Computed values

[HSE06 at r2SCAN's lattice] m-hafnium oxide, Sc_Hf–C_O complex, q = 0, 3-coordinate O site, point group C1: C-O bond distance at the defect site = 1.384 Å